Task: estimate the SevenNet-l3i5 (machine-learned potential) result for V$_2$Ir$_3$Si (P4/mmm) (remark: without LO-TO splitting).
Answer: highest zone-center phonon frequency 398 cm⁻¹

Q: What does HSE06 give for α-ZrCr$_2$ (remark: without LO-TO splitting)?
A: The highest zone-center phonon frequency is 323 cm⁻¹.

Q: What does PET-OMat-S (machine-learned potential) give for BaIrGa2 (R-3m) (remark: without LO-TO splitting)?
A: The highest zone-center phonon frequency is 192 cm⁻¹.

Task: estimate the r2SCAN result for In$_3$AlAs$_4$ (P$\bar{4}$m2) (remark: without LO-TO splitting).
Answer: highest zone-center phonon frequency 348 cm⁻¹

Task: estimate the LDA result for NbS (P$\bar{6}$m2) (under biaxial strain of +2% in the (10$\bar{1}$0) plane) (remark: without LO-TO splitting).
Answer: highest zone-center phonon frequency 358 cm⁻¹

Q: What does r2SCAN give for MgIn$_2$SnAs$_4$ (I$\bar{4}$2m) (remark: without LO-TO splitting)?
A: The highest zone-center phonon frequency is 290 cm⁻¹.

Q: What does vdW-DF-cx give for Ag$_3$BiTe$_4$ (I$\bar{4}$2m) (remark: without LO-TO splitting)?
A: The highest zone-center phonon frequency is 153 cm⁻¹.

Q: What does MACE-MPA-0 (machine-learned potential) give for SbAlPAs (Cc) (fixed TlAlPAs cell) (remark: without LO-TO splitting)?
A: The highest zone-center phonon frequency is 420 cm⁻¹.

Task: estimate the r2SCAN result for MAX-phase Ta$_2$GaC (remark: without LO-TO splitting).
Answer: highest zone-center phonon frequency 667 cm⁻¹

Q: What does rVV10 give for NbMo$_3$Se$_7$Te (P3m1) (4.5 GPa) (remark: without LO-TO splitting)?
A: The highest zone-center phonon frequency is 327 cm⁻¹.

Q: What does optPBE-vdW give for cubic antiperovskite Ca$_3$SnO ((110)-plane biaxial strain: +2.25%, cell clamped out of plane) (remark: without LO-TO splitting)?
A: The highest zone-center phonon frequency is 275 cm⁻¹.

Task: estimate the PBEsol result for Fr4Au4Se3S (Imm2) (remark: without LO-TO splitting).
Answer: highest zone-center phonon frequency 327 cm⁻¹

Task: estimate the PBEsol result for Pt2SSe (P-4m2) (-2% uniaxial strain along [110]) (remark: without LO-TO splitting).
Answer: highest zone-center phonon frequency 433 cm⁻¹

Q: What does vdW-DF-cx give for Rb$_4$SSe (P4/mmm) (under biaxial strain of -0.5% in the (001) plane) (remark: without LO-TO splitting)?
A: The highest zone-center phonon frequency is 168 cm⁻¹.

Task: estimate the PBEsol result for Mg$_3$HgSe$_4$ (Cmmm) (remark: without LO-TO splitting).
Answer: highest zone-center phonon frequency 294 cm⁻¹

Q: What does SevenNet-0 (machine-learned potential) give for NiCuIn (Imma) (remark: without LO-TO splitting)?
A: The highest zone-center phonon frequency is 297 cm⁻¹.

Q: What does PBEsol give for Li$_2$BeSiTe$_4$ (I$\bar{4}$) (4 GPa) (remark: without LO-TO splitting)?
A: The highest zone-center phonon frequency is 509 cm⁻¹.

Q: What does r2SCAN give for Ag$_2$Cu$_2$Sn (I4mm) (remark: without LO-TO splitting)?
A: The highest zone-center phonon frequency is 175 cm⁻¹.

Task: estimate the PET-OMAD-S (machine-learned potential) result for CuNbAl2 (P4/mmm) (remark: without LO-TO splitting).
Answer: highest zone-center phonon frequency 357 cm⁻¹

Task: estimate the PET-OMAD-S (machine-learned potential) result for zinc-blende CoN (-3% [110] uniaxial strain) (remark: without LO-TO splitting).
Answer: highest zone-center phonon frequency 635 cm⁻¹

Task: estimate the PBEsol result for Sc2AlF9 (P-3m1) (-2.4% biaxial strain in the (0001) plane, other dimensions held) (remark: without LO-TO splitting).
Answer: highest zone-center phonon frequency 745 cm⁻¹

Q: What does PET-OMat-S (machine-learned potential) give for MoP$_2$ (Cmc2$_1$) (-0.5% [100] uniaxial strain) (remark: without LO-TO splitting)?
A: The highest zone-center phonon frequency is 499 cm⁻¹.

Q: What does vdW-DF3-opt1 give for YAlSn (P$\bar{6}$m2) (remark: without LO-TO splitting)?
A: The highest zone-center phonon frequency is 328 cm⁻¹.

Q: What does PBEsol give for rock-salt ScS (+3.6% [110] uniaxial strain) (remark: without LO-TO splitting)?
A: The highest zone-center phonon frequency is 329 cm⁻¹.

Task: estimate the PBEsol result for RbCsSc$_2$Se$_4$ (P$\bar{6}$m2) (fixed RbCsSc$_2$S$_4$ cell) (remark: without LO-TO splitting).
Answer: highest zone-center phonon frequency 320 cm⁻¹

Task: estimate the r2SCAN result for Li$_7$TaO$_6$ (R3) (remark: without LO-TO splitting).
Answer: highest zone-center phonon frequency 757 cm⁻¹

Task: estimate the SevenNet-l3i5 (machine-learned potential) result for ZrTiPbS2 (Cmcm) (remark: without LO-TO splitting).
Answer: highest zone-center phonon frequency 440 cm⁻¹

Task: estimate the PBEsol result for Pb$_4$Cd$_2$Se$_5$Te (P$\bar{3}$m1) (under biaxial strain of +1.5% in the (0001) plane) (remark: without LO-TO splitting).
Answer: highest zone-center phonon frequency 148 cm⁻¹

Q: What does CHGNet 0.3.0 (machine-learned potential) give for FeCo2Sb (I4/mmm) (remark: without LO-TO splitting)?
A: The highest zone-center phonon frequency is 171 cm⁻¹.

Task: estimate the rVV10 result for TaNbPt$_2$S$_6$Se$_2$ (Cm) (under biaxial strain of -1.5% in the (001) plane) (remark: without LO-TO splitting).
Answer: highest zone-center phonon frequency 387 cm⁻¹

Q: What does GFN1-xTB (tight binding) give for SiGe$_9$ (I$\bar{4}$m2) (+1.6% [110] uniaxial strain) (remark: without LO-TO splitting)?
A: The highest zone-center phonon frequency is 307 cm⁻¹.

Q: What does r2SCAN give for Mo$_2$Si$_3$C$_5$ (R3m) (-1.5% [0001] uniaxial strain, lateral dimensions fixed) (remark: without LO-TO splitting)?
A: The highest zone-center phonon frequency is 827 cm⁻¹.